[MACE-MPA-0 (machine-learned potential)] TaFePbSnO₆ in F4̄3m (remark: not the ground state; doubtful: the cell and its end members may not have kept one structure): excess enthalpy over a mechanical mixture of Fm3̄m Pb₂FeTaO₆ and Fm3̄m Sn₂FeTaO₆ = -0.277 meV per atom